r2SCAN+rVV10 gives a shorted capacitor of wurtzite GaN (0001) between Ti-ended TiC(111) electrodes (8 cation planes thick, rock-salt TiC strained to fit the film, abrupt single-domain model) (remark: not checked against measurements; a band edge is near the Fermi level in r2SCAN+rVV10, so carriers may spill into the film) an out-of-plane polarization in the film's middle as a share of the bulk's of 102 %.
r2SCAN+rVV10 predicts that a wurtzite-type AlN(0001) layer contacted on both sides by grounded VN(001) electrodes (8-cation-layer monodomain film, abrupt interfaces, NaCl-type VN strained to match) (remark: not checked against measurements; the electrode is strained by up to 7.3%; an electrode reconstructed) has an out-of-plane polarization in the film's middle as a share of the bulk's of 100 %.
r2SCAN+rVV10 gives a tetragonal BaTiO3(001) thin film (space group P4mm) with rhodium (001) top and bottom electrodes shorted together (17 cation planes thick, ending in BaO, fcc Rh strained to fit the film, abrupt single-domain model) (remark: not checked against measurements) an out-of-plane polarization in the film's middle as a share of the bulk's of 109 %.
r2SCAN+rVV10 gives a short-circuited metal-insulator-metal stack of hexagonal wurtzite AlN(0001) with RuO2-terminated SrRuO3(001) on both sides (8 cation planes thick, cubic perovskite SrRuO3 strained to fit the film, single domain) (remark: not checked against measurements; an electrode reconstructed; an interface reacted) an out-of-plane polarization in the film's middle as a share of the bulk's of 98 %.
r2SCAN+rVV10 predicts that a short-circuited Cu(110)/wurtzite AlN(0001)/Cu(110) capacitor (8 cation layers thick, fcc Cu strained to match the film, abrupt interfaces, single domain) (remark: not checked against measurements) has an out-of-plane polarization in the film's middle as a share of the bulk's of 98 %.
r2SCAN+rVV10 predicts that a shorted FeCAP made of (001)-oriented Pca21 Hf0.5Zr0.5O2 and W(110) electrodes (bcc W strained to fit an ordered-alloy film of 8 cation layers, sharp interfaces, single domain, P defined relative to cubic fluorite, top-electrode interface with 100% Y substitution in the outermost cation layer and 1/2 O removed per substituent, poled toward the top electrode) (remark: not checked against measurements) has an out-of-plane polarization in the film's middle as a share of the bulk's of 91 %.
r2SCAN+rVV10 gives t-BaTiO3(001) (space group P4mm) between TiN(001) electrodes in short circuit (16 cation planes thick, ending in TiO2 below and BaO above, rock-salt TiN strained to fit the film, abrupt single-domain model, polarized away from the top interface) (remark: not checked against measurements; the electrode is strained by up to 6.1%; carriers spilled into the film in r2SCAN+rVV10, so barriers and fields reflect a pinned band edge, not the interface) an out-of-plane polarization in the film's middle as a share of the bulk's of 99 %.
r2SCAN+rVV10 gives a short-circuited Zr(0001)/wurtzite GaN(0001)/Zr(0001) capacitor (8 cation planes thick, hcp Zr strained to fit the film, single domain) (remark: not checked against measurements; an electrode reconstructed; an interface reacted) an out-of-plane polarization in the film's middle as a share of the bulk's of 102 %.
r2SCAN+rVV10 gives a shorted capacitor of polar (Pca21) Hf0.5Zr0.5O2 (111) between Ru(0001) electrodes (6 cation planes thick, ordered alloy, hcp Ru strained to fit the film, abrupt single-domain model, polarization counted from cubic fluorite, with 1/4 O removed for each outermost cation at its top interface, polarized away from the top interface) (remark: not checked against measurements) an out-of-plane polarization in the film's middle as a share of the bulk's of 111 %.
r2SCAN+rVV10 predicts that a short-circuited capacitor of tetragonal P4mm KNbO3(001) with Ru-terminated RuAl(001) electrodes (NbO2-terminated film of 17 cation planes, RuAl electrodes (CsCl structure) coherently strained to the film, sharp interfaces, monodomain) (remark: not checked against measurements; the electrode is strained by up to 5.8%; carriers spilled into the film in r2SCAN+rVV10, so barriers and fields reflect a pinned band edge, not the interface) has an out-of-plane polarization in the film's middle as a share of the bulk's of 72 %.
r2SCAN+rVV10 predicts that a short-circuited metal-insulator-metal stack of hexagonal wurtzite AlN(0001) with SrO-terminated SrIrO3(001) on both sides (single-domain ferroelectric 8 cation planes thick, misfit taken up by straining cubic perovskite SrIrO3, abrupt interfaces) (remark: not checked against measurements; an electrode reconstructed; carriers spilled into the film in r2SCAN+rVV10, so barriers and fields reflect a pinned band edge, not the interface) has an out-of-plane polarization in the film's middle as a share of the bulk's of 93 %.
r2SCAN+rVV10 gives a tetragonal PbTiO3(001) thin film (space group P4mm) with platinum (001) top and bottom electrodes shorted together (17 cation planes thick, ending in TiO2, fcc Pt strained to fit the film, abrupt single-domain model, with Sn in place of all the outermost cations at its top interface, polarized toward the top interface) (remark: not checked against measurements; carriers spilled into the film in r2SCAN+rVV10, so barriers and fields reflect a pinned band edge, not the interface) an out-of-plane polarization in the film's middle as a share of the bulk's of 114 %.
r2SCAN+rVV10 predicts that a tetragonal BaTiO3(001) thin film (space group P4mm) with iridium (001) top and bottom electrodes shorted together (16 cation planes thick, ending in TiO2 below and BaO above, fcc Ir strained to fit the film, abrupt single-domain model, polarized away from the top interface) (remark: not checked against measurements; carriers spilled into the film in r2SCAN+rVV10, so barriers and fields reflect a pinned band edge, not the interface) has an out-of-plane polarization in the film's middle as a share of the bulk's of 87 %.
r2SCAN+rVV10 predicts that the TiN/GaN/TiN stack in short circuit ((0001)-oriented wurtzite film, Ti-terminated (111) electrodes) (8-cation-layer monodomain film, abrupt interfaces, NaCl-type TiN strained to match) (remark: not checked against measurements; the electrode is strained by up to 6.6%; carriers spilled into the film in r2SCAN+rVV10, so barriers and fields reflect a pinned band edge, not the interface) has an out-of-plane polarization in the film's middle as a share of the bulk's of 101 %.
r2SCAN+rVV10 gives a shorted FeCAP made of (001)-oriented Pca21 HfO2 and Hf(0001) electrodes (film thickness: 8 cation planes, electrodes: hcp Hf strained to the film, interfaces: abrupt, single domain, P reference: cubic fluorite) (remark: not checked against measurements; the electrode is strained by up to 5.6%) an out-of-plane polarization in the film's middle as a share of the bulk's of 109 %.
r2SCAN+rVV10 gives a polar Pca2_1 Hf0.5Zr0.5O2(001) slab between the Ti faces of two TiN(111) electrodes shorted together (8 cation planes thick, ordered alloy, rock-salt TiN strained to fit the film, abrupt single-domain model, polarization counted from cubic fluorite, with Ti in place of all the outermost cations at its top interface, polarized away from the top interface) (remark: not checked against measurements; the film became distorted at an interface) an out-of-plane polarization in the film's middle as a share of the bulk's of 82 %.